dissociation of adsorbed CH₂CCH into adsorbed CHCCH and H on the Ni/Si-terminated NiSi(111) surface; r²SCAN+rVV10//rev-vdW-DF2 (remark: not checked against measurements); reaction energy (each species adsorbed separately): -0.23 eV
aniline adsorbed on W(110), with half a layer of O in threefold hollows (2×1), 0.88 intact molecules per nm²; rev-vdW-DF2; shortest bond from adsorbate N to surface W: 2.36 Å
HfO₂ (Pca2₁) doped with Ce at 6.25% of the cation sublattice, (001)-oriented film, ε = -2% (biaxial), one Hf₃₀Ce₂O₆₄ special quasirandom structure, monodomain, x1 along the long cell axis, x3 along P referenced to fluorite; DFT-LDA (remark: not checked against measurements); elastic constant C44: 96 GPa; elastic constant C55: 104 GPa; elastic constant C66: 151 GPa
pair of neutral C and Ta atoms in vacuum, different orbitals for different spins, lowest state found; scalar-relativistic r²SCAN; expectation value of S² (1.1 Å apart): 1.22; expectation value of S² (1.2 Å apart): 1.03; expectation value of S² (1.3 Å apart): 0.97; expectation value of S² (1.4 Å apart): 1.04; expectation value of S² (1.5 Å apart): 1.22
single Ru adatom on a coherently strained Ni bilayer on a substrate of Co(0001); r²SCAN+rVV10 (remark: not checked against measurements; the added element's arrangement is assumed); hopping diffusion barrier in the easiest direction: 0.082 eV
otherwise H-passivated (110) surface of Si, band of the bend of SiH bonded to three Si (the higher in wavenumber of 2 such; one mode per cell) at the reacting site after the step Si2H5* → SiH* + SiH4(g) (at two bonded surface atoms (Si-Si2H5 and Si-H)), A_cell = 1.3 nm²; rev-vdW-DF2 (remark: the product may have lower forms); harmonic wavenumber: 628 cm-1
amorphous InGaZnO4 of low density (5.53 g/cm³), O atom (bonded to 1 Ga and 3 Zn; 3.12 Å from the defect) at interstitial H (charge -1; as a hydroxyl; nearest metals Zn at 2.4 Å, Zn at 2.5 Å, Zn at 2.7 Å, In at 3.2 Å and Ga at 3.3 Å); r2SCAN meta-GGA (remark: such values missed their lab check; a learned potential made the glass; it may ionize in a larger cell; metals trap two of the electrons, and in HSE06 such forms are almost never as stable as charge +1; includes a lasting rearrangement of the glass); quadrupole coupling C_Q of ¹⁷O: 2.10 MHz; field-gradient asymmetry η: 0.47
Y substituting for S in free-standing monolayer 2H-MoS₂; r²SCAN+rVV10; most stable charge with Fermi level in mid gap: 0.00 e
wurtzite CoO(0001) with 5.7 bridging OH per nm² (a model of native cobalt oxide), full inhibitor layer of butylphosphonic acid (bound by BuPO3H2 → PC4H10O3* + H*), surface cell area 1.40 nm², 2.8 molecules nm⁻²; optB88-vdW//r²SCAN+rVV10 (remark: r2SCAN+rVV10 missed its lab check on layers' densities and losses; some protons have moved; the layer with a gap isn't in its best packing; this method nearly closes the oxide's gap); reaction energy of putting back the most weakly held molecule: -2.65 eV
the reaction IrCp(CO)2(g) + 10 HCOOH(g) → Ir(s) + 17 CO(g) + 15/2 H2(g) + 5 H2O(g); r²SCAN+rVV10//rev-vdW-DF2 (remark: this method missed its lab check, putting depositions too far uphill); electronic reaction energy: 18.04 eV; reaction free energy with each gas at 1 bar (200 °C): 3.03 eV; reaction free energy with each gas at 1 bar (300 °C): 0.42 eV; reaction free energy with each gas at 1 bar (400 °C): -2.20 eV
gas-phase dissociative ionization e⁻ + Ge(OH)(dmap) → Ge(dmap)⁺ + OH + 2 e⁻, dmap: 1-dimethylamino-2-propoxo; B2GP-PLYP-D3(BJ)//ωB97X-D3(BJ) (remark: not checked against measurements); thermochemical threshold energy at 0 K: 9.55 eV
otherwise hydrogen-covered silicon (001)-(2×1) surface, reaction Si2H6(g) → SiH3* + SiH3* (dissociative adsorption; SiH3 goes to the Sb atom and SiH3 to the Si atom) at the two atoms of one dimer (bare Si and bare Sb), lateral cell area of 2.36 nm²; rev-vdW-DF2//r²SCAN+rVV10 (remark: r2SCAN+rVV10 missed its lab check on barriers; other bonds change too; the surface rearranged as it relaxed); activation barrier (from the start of the path): 0.77 eV; transition-state energy (relative to the separated reactants): 0.49 eV; reverse barrier: 0.88 eV; overall barrier (largest rise from any state to a later one): 0.77 eV
gas-phase reaction Ga(NEt2)3 → Ga(NEt2)2 + NEt2; CCSD(T)//PBE0-D3(BJ) (remark: not checked against measurements); bond dissociation enthalpy at 298 K: 319.5 kJ/mol
SiF₃N(CH₃)₂ on Si-terminated NbSi₂(10-12); rev-vdW-DF2 (remark: this method missed its lab check); adsorption energy (negative if bound): -0.57 eV; formation energy (against CH4(g), NH3(g), SiH4(g), HF(g) and H2(g)): -3.14 eV
interstitial O at the (114)[1-10] symmetric tilt grain boundary in C11b WSi2, most stable interstitial site, one solute atom per 0.82 nm²; r2SCAN meta-GGA (remark: not checked against measurements); segregation energy from an interstitial site in bulk WSi2 (negative if bound): -2.96 eV
transition state of the gas-phase reaction Hf(CH3O)3Cp + HOSiH2OSiH2OH → Hf(OSiH2OSiH2OH)(CH3O)2Cp + CH3OH, singlet path; path: direct proton transfer from the second OH; second reactant: a molecular model of a pair of neighbouring silanols; surface modeled: silica; ωB97X-D3(BJ); Hf-O distance (forming bond): 2.44 Å; Hf-O Mayer bond order (forming bond): 0.34; H-O distance (shorter forming bond): 1.34 Å; H-O Mayer bond order (shorter forming bond): 0.31; H-O distance (longer forming bond): 2.85 Å; H-O Mayer bond order (longer forming bond): 0.00
hydrogen-passivated Si₀.₅Ge₀.₅(100)-2×1 surface with a single H bonded to every dimer atom, etch step (*Si)Si(OH)3 + H2O(g) + H2O(g) → *SiH + H2O(g) + Si(OH)4(g) (H2O breaking the last Si-Si back bond, with a second H2O as the proton's relay; once the site has reacted with 2 H2O), on the Si atom starting with three Si–O bonds (1.63, 1.64, 1.65 Å) and one Si–Si bond (2.36 Å), rupture of the 2.36 Å bond, 1.22 nm² per cell; HSE06-D3(BJ)//r²SCAN+rVV10 with a ωB97M-V cluster correction (remark: r2SCAN+rVV10 missed its lab check on barriers; one random arrangement of the alloy); activation barrier (from the adsorbed state): 1.03 eV; transition-state energy (relative to the separated reactants): 0.12 eV
aqueous HO₂⁻ etch step that breaks the Sn-O bond of the SnO₂ model cluster Sn(OH)₃-OSn(OH)₃ but not the etchant's O-O bond, pathway with the entering group first bound to the metal, at 1 M etchant with 3 more explicit waters; PBE0-D3(BJ)/SMD//B3LYP-D4 (remark: this method missed its lab check; includes the metal's uptake of water; the metal may hold too few waters; forms with a further bridge, which can be much lower, were left out); Gibbs energy of the product complex relative to the separated reactants (25 °C): -84.2 kJ/mol
MoO(OH)Cl₂ on Mo(321); rev-vdW-DF2; net Bader charge on the adsorbate: -1.87 e; work function change on adsorption (one adsorbate per 1.11 nm²): 0.12 eV; highest harmonic wavenumber of the adsorbate: 3429 cm-1
dissociation of adsorbed HCN into adsorbed CN and H on the Co/Si-terminated CoSi₂(110) surface; harmonic transition-state theory on rev-vdW-DF2 (remark: this method missed its lab check on barriers); log10 of the forward rate constant in s⁻¹ (200 °C): 4.9; log10 of the forward rate constant in s⁻¹ (300 °C): 6.4; log10 of the forward rate constant in s⁻¹ (400 °C): 7.4; log10 of the backward rate constant in s⁻¹ (300 °C, per site at unit coverages): 8.3; log10 of the reaction probability per collision from the gas (300 °C): 0.0
anatase (TiO₂), Liᵢ; HSE06 hybrid DFT; distance from the Li atom to its nearest neighbour, O (charge +1): 1.87 Å
α-quartz SiO₂, Cuᵢ–Al_Si complex, charge +1, spin 1/2, about C1 symmetry, nucleus: O with 2 Si at 1.63 to 1.66 Å, 2.4 Å from the atom with the most spin; DD-PBE0 on HSE06 geometries; isotropic ¹⁷O hyperfine coupling a: -8.94 MHz; axial ¹⁷O hyperfine coupling b (A∥ = a + 2b): -2.84 MHz; quadrupole coupling eQVzz/h of ¹⁷O: -5.02 MHz; net spin on the atom (in its Voronoi cell): 0.011 electrons
gaseous AlBr3(SMe2), name: tribromo(dimethyl sulfide)aluminium; ωB97X-D3(BJ); shortest Al-Br distance (center to ligand): 2.260 Å; longest Al-Br distance (center to ligand): 2.271 Å; Al-S distance: 2.361 Å; smallest Br-Al-Br angle: 115 degrees; largest Br-Al-Br angle: 119 degrees; smallest Br-Al-S angle: 100 degrees
bare Cu(111), surface Cu atom (bonded to 9 Cu, and to Mo of the adsorbate; 0.2 Å below the adsorbate-free surface's top heavy atom) beside the adsorbed product of the step MoCl5 → MoCl4* + Cl*, coverage 1.14 per nm²; RPBE ΔSCF on r²SCAN+rVV10 geometries (remark: its lab check passed, but had no case like this; the product may have lower forms); core-level Cu 2p3/2 binding energy (from the Fermi level, calibrated to one measured line): 932.95 eV; core-level Cu 2p3/2 binding-energy shift (relative to the substrate's own line): 0.14 eV